Simulation summary

IGZO (InGaZnO4) (P2/m), Ga-site Fe (Fe_Ga), Ga and Zn ordered in rows, charge 0, spin 5/2, about Cs symmetry, nucleus: Zn with 4 O at 1.97 to 2.00 Å, 3.32 Å from the atom with the most spin, mean of 2 alike | HSE06 (remark: the isotropic part lacks core polarization) | a_iso(⁶⁷Zn): 1.06 MHz | ⁶⁷Zn dipolar hyperfine coupling T (A∥ = a_iso + 2T): 0.23 MHz
interstitial hydrogen in amorphous gallium zinc oxide (Ga:Zn = 1:2), charge state -1, H forms a hydroxyl on an O with two Ga neighbours (1.94, 1.99 Å), nearest other O 2.0 Å from H | r2SCAN (remark: a learned potential made the glass; this method's wavenumbers just missed their lab check) | harmonic O-H stretching frequency: 3562 cm-1 | interatomic distance of the O–H bond: 0.974 Å | Bader net charge on hydrogen: 0.59 e
neutral Al atom interacting with a neutral In atom in vacuum, lowest-lying state found, classical elastic scattering, repulsive part of the interaction, vs. relative kinetic energy | scalar-relativistic LDA (remark: not checked against measurements) | σMT(E = 100 eV): 3.74 Å² | σMT(E = 300 eV): 2.29 Å² | σMT(E = 1000 eV): 1.15 Å² | σMT(E = 3000 eV): 0.548 Å²
amorphous oxide with a metal composition of In:Ga:Zn = 2:1:1, Zn atom (bonded to 5 O; 3.49 Å from the defect) at an O vacancy (charge 0; the missing O was bonded to 3 In and 1 Zn; nearest metals Zn at 1.7 Å, In at 1.8 Å, In at 2.2 Å, In at 2.6 Å and Zn at 3.5 Å) | HSE06 on r2SCAN geometries (remark: such values missed their lab check; a learned potential made the glass) | ⁶⁷Zn quadrupolar coupling constant C_Q: 9.5 MHz
Mo_4 cluster supported on a WS2 monolayer, non-reacted adsorption configuration | PBEsol (remark: the same calculation in r2SCAN+rVV10 missed its lab check; the flat form isn't level) | energy of the heaped or upright form less the flat-lying form: -0.71 eV
Ir(C2H4)(acac)/Ir(111) adsorption system, acac: acetylacetonate | r2SCAN+rVV10//rev-vdW-DF2 (remark: the same calculation in rev-vdW-DF2 missed its lab check) | formation energy relative to Ir(s), CH4(g), H2O(g) and H2(g): 6.72 eV
CH adlayer on the Si-terminated C49-TiSi2(021) surface (a < c < b), cell cross-section 1.36 nm^2 | optB88-vdW//rev-vdW-DF2 (remark: not checked against measurements; the surface itself rearranges) | mean reaction energy per adsorbate for forming the adlayer from CH4(g) and H2(g), at 9.6 nm⁻²: 1.37 eV | mean reaction energy per adsorbate for forming the adlayer from CH4(g) and H2(g), at 11.1 nm⁻²: 1.43 eV | mean reaction energy per adsorbate for forming the adlayer from CH4(g) and H2(g), at 11.8 nm⁻²: 1.51 eV
Cu2O(100) with 5.6 bridging OH per 100 Å² (model for the native oxide on copper), reaction C2H5O* + H2 → EtOH + H* at a full inhibitor layer of ethanol (bound by EtOH + OH* → C2H5O* + H2O; 5.6 per nm²), 10 Pa gas pressure, 1.43 nm² cell | transition-state theory on HSE06-D3(BJ)//r2SCAN+rVV10 (remark: r2SCAN+rVV10 missed its lab check on layers' densities and losses) | log10 of the net rate per site in s⁻¹ at 150 °C, for this reaction in the absence of competing ones: -11.3 | log10 of the net rate per site in s⁻¹ at 250 °C, for this reaction in the absence of competing ones: -8.6 | log10 of the net rate per site in s⁻¹ at 350 °C, for this reaction in the absence of competing ones: -6.8 | log10 of the net rate per site in s⁻¹ at 450 °C, for this reaction in the absence of competing ones: -5.5
V_C near the interface of SiO2 on the polar faces of 4H-SiC, 0.6 Å into the 4H-SiC from interface 2, the C face, (000-1), of 4H-SiC against SiO2, at a site bonded to 4 Si, Fermi level at the VBM of 4H-SiC, against graphite | HSE06 (remark: one site in one model; the defect moves or rebonds away from this site; not checked against measurements) | formation energy (q = +2): 1.09 eV | formation energy (q = +1): 2.51 eV
argutite (germanium dioxide), As diffusing interstitially, path: the lowest for long-range travel along one line, charge +3 | r2SCAN (remark: a rival form or path lies close; not checked against measurements) | migration volume (positive if pressure raises the barrier): 2.6 Å³ | dE_m/dε for in-plane biaxial strain, (001) plane (ε > 0 in tension): -275 meV/% | min. dE_m/dε over orientations (uniaxial stress ∥ [100], tensile ε > 0): -150 meV/% | highest change in migration barrier per unit tensile strain over all orientations, uniaxial stress along [100]: 4 meV/%
surface-mediated loss of the N(CH3)2 ligand, Sc(N(CH3)2)* → Sc* + N(CH3)2*, on Al/Sc-terminated Al3Sc(111) | r2SCAN+rVV10//rev-vdW-DF2 (remark: the same calculation in rev-vdW-DF2 missed its lab check) | activation barrier relative to the adsorbed reactant: 1.46 eV
the gas-phase reaction AsH2(iBu) → AsH + isobutane | transition-state theory on PBE0-D3(BJ) (remark: not checked against measurements; the products need a change of spin) | log10[k∞(200 °C)/s⁻¹]: -8.6 | log10[k∞(300 °C)/s⁻¹]: -4.8 | log10[k∞(400 °C)/s⁻¹]: -2.1
neutral H atom interacting with a neutral Lu atom in vacuum, lowest electronic state found, relative to the separated-atom limit | scalar-relativistic PBE0 (remark: not checked against measurements) | interatomic potential at 1.3 Å: 0.212 eV | interatomic potential at 1.4 Å: -1.102 eV | interatomic potential at 1.5 Å: -1.986 eV
alpha-quartz silica, H–Ga complex (H_i–Ga_Si), charge +1, spin 1/2, about C1 symmetry, nucleus: O with 2 Si at 1.59 to 1.64 Å, 2.53 Å from the atom with the most spin | r2SCAN on HSE06 geometries (remark: HSE06, which gave the structure, may spread the hole too far; in a test radical the isotropic part was over 25% off the all-electron value) | ¹⁷O Fermi contact term: -15.6 MHz | ¹⁷O anisotropic HFCC A_aniso (A∥ = A_iso + 2A_aniso): -17.1 MHz
amorphous oxide with a metal composition of In:Ga:Zn = 10:1:1, O atom (bonded to 4 In; 2.77 Å from the defect) at an O vacancy holding one H (charge -1; as H on metal; the missing O was bonded to 3 In; nearest metals Ga at 1.6 Å, In at 2.1 Å, In at 2.1 Å, In at 2.2 Å and In at 3.9 Å) | r2SCAN (remark: such values missed their lab check; a learned potential made the glass; it may ionize in a larger cell; metals trap two of the electrons, and in HSE06 such forms are almost never as stable as charge +1) | ¹⁷O NMR quadrupolar coupling parameter C_Q: 1.93 MHz | quadrupole asymmetry parameter η: 0.39
AlN(10-10) with all Al on-top sites singly occupied by NH2 and all N on-top sites by H, gain peak (mostly the umbrella of CH3 bonded to Si) in the infrared difference spectrum (after less before, reacting groups only, field normal to the surface, 20 cm-1 line width) of the step N-H* + SiMe3(NMe2) → N-SiMe3* + HNMe2, supercell cross-section 0.9 nm² | r2SCAN+rVV10 (remark: the product may have lower forms) | ω_harm: 1262 cm-1
alpha-gallium nitride, N self-interstitial (N_i), charge +2, C1 but nearly Cs symmetry, local vibrational mode: the highest of 3, mainly a stretch of N-N | r2SCAN | fractional contribution of the defect's nitrogen atom to the kinetic energy of the mode: 0.51 | normalised kinetic energy distribution (KED) weight in the mode for a neighbouring N atom 1.19 Å away from the defect's N: 0.49 | angle of the mode eigenvector to the crystallographic c axis at the defect's nitrogen atom: 56 degrees
the gas-phase dissociative ionization e⁻ + Cu(C2H4) → Cu⁺ + C2H4 + 2 e⁻ | B2GP-PLYP-D3(BJ)//ωB97X-D3(BJ) (remark: not checked against measurements) | thermochemical onset at 0 K: 8.05 eV
amorphous oxide of In and Ga in the atomic ratio 1:2, Ga atom (bonded to 5 O; 3.49 Å from the defect) at an O vacancy (charge 0; the missing O was bonded to 1 In and 2 Ga; nearest metals Ga at 1.6 Å, Ga at 1.7 Å, In at 2.2 Å, In at 3.3 Å and Ga at 3.5 Å) | r2SCAN (remark: such values missed their lab check; a learned potential made the glass) | ⁷¹Ga C_Q: -9.9 MHz | quadrupole asymmetry parameter η: 0.65
polar orthorhombic (Pca21) HfO2 with Y on 12.5% of the cation sites and Ta on 12.5% of the cation sites, stress-free, one quasi-random Hf24Y4Ta4O64 cell, uniform polarization reversal with the polar and spacer layers swapping roles | r2SCAN (remark: not checked against measurements) | energy of the polarization-reversed state with respect to the starting state, for a fixed dopant arrangement: -7.2 meV per formula unit | c-axis spontaneous polarization, half the polarization change on switching: 50.4 μC/cm²
reaction Cu(hfac)(vtms)* → Cu(vtms)* + hfac* on Al-terminated θ-CuAl2(001) precovered with 15.9 Al per nm², 1.83 nm² cell, hfac: hexafluoroacetylacetonate, vtms: vinyltrimethylsilane, SiC5H12 | rev-vdW-DF2 (remark: this method missed its lab check on clean surfaces' barriers; the surface itself rearranges; a bond is so stretched that an adsorbate may be little more than its pieces; an adsorbed state may be short-lived; it may split as it lands; the saddle has no imaginary mode on a rigid slab) | activation barrier relative to the adsorbed reactant: 0.04 eV
amorphous In2O3 (a-In2O3), 72 In atoms, non-defective cell, melt-quench realization 1 | r2SCAN (remark: such values missed their lab check, which had only other elements; a learned potential made the glass) | overall mean magnitude of the ¹¹⁵In NMR quadrupolar coupling C_Q: 198 MHz | ¹¹⁵In QCC C_Q (mean magnitude over the 35 atoms with an oxygen coordination number of 5): 214 MHz | ¹¹⁵In QCC C_Q (mean magnitude over the 35 atoms with an oxygen coordination number of 6): 185 MHz
clean Mo(110) surface, reaction Mo(NMe2)4 → C8H23MoN4* + H* (by C-H scission; Mo(NMe2)4 = tetrakis(dimethylamido)molybdenum) at a full inhibitor layer of bis(dimethylamino)dimethylsilane (bound by SiMe2(NMe2)2 → SiC6H17N2* + ½ H2; 2.0 per nm²), 10 Pa gas pressure, 1.54 nm² cell | transition-state theory on optB88-vdW//r2SCAN+rVV10 (remark: not checked against measurements; the inhibitors move aside, over an unknown barrier; with estimated vibrations) | log10 γ (γ = reaction probability per collision) at 250 °C: -17.6
gas-phase DEA reaction InHBr + e⁻ → InBr + H⁻ | B2GP-PLYP-D3(BJ)//ωB97X-D3(BJ) (remark: not checked against measurements) | thermochemical onset at 0 K: 0.15 eV